Calculated properties

A surface Cu atom (bonded to 9 Cu, and to Ge and I of the adsorbate; level with the adsorbate-free surface's top heavy atom) beside reacted GeI4 (split into GeI (on Cu) and 3 × I (on Cu)) on clean Cu(111) surface (θ = 1.14 nm⁻²) was studied in PBEsol ΔSCF on r2SCAN+rVV10 geometries (remark: its lab check passed, but had no case like this; other products may be lower), where its core-level Cu 2p3/2 binding energy (from the Fermi level, calibrated to one measured line) equals 932.83 eV and its core-level Cu 2p3/2 binding-energy shift (relative to the substrate's own line) equals 0.02 eV.